Calculated properties

| Formula | Space group | Theory | Remark | Result |
|---|---|---|---|---|
| monoclinic NaCaHO | Cm, No. 8 | r²SCAN+rVV10 | - | hole self-trapping energy 0.81 eV; depth of the self-trapped hole's level 1.86 eV |
| monoclinic Ga2Si2O7 | C2/c, No. 15 | r²SCAN | - | hole self-trapping energy 0.97 eV; depth of the self-trapped hole's level 2.40 eV |
| cubic Sb2O3 | - | r²SCAN+rVV10 | - | hole self-trapping energy 0.37 eV; depth of the self-trapped hole's level 1.04 eV |
| Cs4Sn(SH)3(SeH)3 | R3c | r²SCAN | - | hole self-trapping energy 0.77 eV; depth of the self-trapped hole's level 2.20 eV |
| triclinic KTeOF5 | P1, No. 1 | r²SCAN+rVV10 | - | hole self-trapping energy 1.40 eV; depth of the self-trapped hole's level 2.93 eV |
| orthorhombic CaAl2ThO6 | Pmn21, No. 31 | r²SCAN | - | hole self-trapping energy 0.52 eV; depth of the self-trapped hole's level 1.48 eV |
| tetragonal NaAlS2 | I-42d, No. 122 | r²SCAN | - | hole self-trapping energy 0.45 eV; depth of the self-trapped hole's level 1.65 eV |
| delafossite SmCuO2 | - | r²SCAN | - | hole self-trapping energy 0.33 eV; depth of the self-trapped hole's level 1.02 eV |
| orthorhombic KSiON | P212121, No. 19 | r²SCAN | no self-trapped carrier was found | hole self-trapping energy 0.00 eV |
| orthorhombic Na3MoO4(OH) | Pnma, No. 62 | r²SCAN | - | hole self-trapping energy 1.14 eV; depth of the self-trapped hole's level 2.53 eV; depth of the level of a hole self-trapped on O 2.53 eV |
| tetragonal Ca11CdO12 | P4/mmm, No. 123 | r²SCAN | - | hole self-trapping energy 0.20 eV; depth of the self-trapped hole's level 0.70 eV |
| monoclinic Ba4O(O2)3 | C2/m, No. 12 | r²SCAN | - | hole self-trapping energy 1.14 eV; depth of the self-trapped hole's level 2.47 eV; depth of the level of a hole self-trapped on O 2.47 eV |
| triclinic Mg5Zn14ScO(OH)20F19 | P1, No. 1 | r²SCAN | - | hole self-trapping energy 1.30 eV; depth of the self-trapped hole's level 2.84 eV |
| tetragonal SrO2 | I4/mmm, No. 139 | r²SCAN | - | hole self-trapping energy 0.98 eV; depth of the self-trapped hole's level 2.30 eV |
| triclinic K5NaIn2NHS5 | P1, No. 1 | r²SCAN | - | hole self-trapping energy 0.83 eV; depth of the self-trapped hole's level 1.77 eV |
| BeGaB3O7 | C2221 | r²SCAN | - | hole self-trapping energy 0.45 eV; depth of the self-trapped hole's level 1.68 eV |
| monoclinic Al2Ge2O7 | C2/c, No. 15 | r²SCAN | - | hole self-trapping energy 0.99 eV; depth of the self-trapped hole's level 2.95 eV |
| monoclinic Al2H6B3C3P5O20 | P21, No. 4 | r²SCAN | - | hole self-trapping energy 0.29 eV; depth of the self-trapped hole's level 1.70 eV |
| rhombohedral Ge3Te2O12 | R-3, No. 148 | r²SCAN | - | hole self-trapping energy 0.97 eV; depth of the self-trapped hole's level 2.42 eV; depth of the level of a hole self-trapped on O 2.42 eV |
| rhombohedral Zn2SiO4 | R-3, No. 148 | r²SCAN | - | hole self-trapping energy 0.54 eV; depth of the self-trapped hole's level 1.62 eV |
| Zn7Sn(SH)8Cl8 | P1 | r²SCAN | - | hole self-trapping energy 0.96 eV; depth of the self-trapped hole's level 2.22 eV |
| monoclinic Mg2Zn9GeF24 | C2/m, No. 12 | r²SCAN | - | hole self-trapping energy 1.74 eV; depth of the self-trapped hole's level 3.35 eV |
| monoclinic YV3O9 | C2/c, No. 15 | r²SCAN | - | hole self-trapping energy 0.70 eV; depth of the self-trapped hole's level 1.71 eV |
| monoclinic Al2Si2O7 | C2/c, No. 15 | r²SCAN | - | hole self-trapping energy 0.95 eV; depth of the self-trapped hole's level 2.47 eV; depth of the level of a hole self-trapped on O 2.47 eV |
| tetragonal LiGaS2 | I-42d, No. 122 | r²SCAN | no self-trapped carrier was found | hole self-trapping energy 0.00 eV |
| tetragonal RbAuO | I4/mmm, No. 139 | r²SCAN | - | hole self-trapping energy 0.25 eV; depth of the self-trapped hole's level 0.65 eV |
| Sr2Sb2O7 | Imma | r²SCAN | - | hole self-trapping energy 0.48 eV; depth of the self-trapped hole's level 1.53 eV |
| Mg5O4Te | P-421m | r²SCAN+rVV10 | no self-trapped carrier was found | hole self-trapping energy 0.00 eV |
| rhombohedral RbSbO3 | R-3, No. 148 | r²SCAN+rVV10 | - | hole self-trapping energy 1.17 eV; depth of the self-trapped hole's level 2.86 eV |
| triclinic Na7SrAl8O15N | P1, No. 1 | r²SCAN | - | hole self-trapping energy 0.97 eV; depth of the self-trapped hole's level 2.00 eV |
| orthorhombic Rb2(NO2)Br | Pbca, No. 61 | r²SCAN | - | hole self-trapping energy 1.48 eV; depth of the self-trapped hole's level 3.06 eV |
| triclinic Rb3Ba5TiNb2VO15(O2) | P1, No. 1 | r²SCAN | - | hole self-trapping energy 1.29 eV; depth of the self-trapped hole's level 2.59 eV |